Computed values

[DFT-LDA] Ti2VS3 [No. 182] (remark: doubtful: it includes the strain energy of another functional's geometry): ΔE_mix vs. P63/mmc TiS and P63/mmc VS = 5.010 meV/atom
[r²SCAN+SOC] Pt3Cu4 [No. 146], zinc at the platinum position (Zn_Pt), 8.33% Zn: density of states within about 0.4 eV of the Fermi energy = 0.502 states/eV per atom
[MS-PBEl] Zr2TaNb2VN2 [I4mm] (remark: doubtful: it includes the strain energy of another functional's geometry): ΔE_mix vs. P4mm ZrTaNbN and P4mm ZrNbVN = 12.21 meV/atom
[SevenNet-0 (machine-learned potential)] VW3N4 [Pmm2], Bi substituting for W (site 1 of 3), 1 in 12: substitution energy E_sub = 3.90 eV
[r²SCAN+SOC] PtNi2Al3 [No. 47], silicon at the aluminum position (Si_Al) (next to 6 Al, 6 Ni and 2 Pt), 1 in 12: density of states within about 0.4 eV of the Fermi energy = 0.387 states/eV per atom
[HSE06 hybrid DFT] AmOCl [No. 129], (100) surface plane, 5.9 Å film (remark: doubtful: it includes the strain energy of another functional's geometry): surface energy = 0.78 J/m^2
[r2SCAN meta-GGA] BaCu2Sb2Se6 [No. 2], bromine at the selenium position (Br_Se) (next to 1 Cu and 2 Sb), 1 in 18 (remark: doubtful): substitution energy E_sub = -0.40 eV
[PET-OMat-S (machine-learned potential)] V2AlN [No. 194], (11-20) surface plane, 7.1 Å film: surface energy = 2.30 J/m^2
[SCAN+rVV10] TaCr2S6 [No. 162]: density of states within about 0.4 eV of the Fermi energy = 0.369 states/eV per atom, spin polarization P close to the Fermi level = 66.69 %, maximum atom-resolved spin moment = 2.795 μ_B
[HSE06@PBE] cubic RuSe2, (001) surface plane, 12.0 Å film: ionization potential (IP) = 5.61 eV
[r2SCAN meta-GGA] BaRh6Ge4 [No. 187], neutral germanium vacancy (V_Ge) (9-fold site), 33-atom cell: density of states within about 0.4 eV of the Fermi energy = 0.605 states/eV per atom
[r²SCAN+rVV10] SrTcO3 [No. 12], (100) surface plane, 12.2 Å film: electron affinity (EA) = 2.98 eV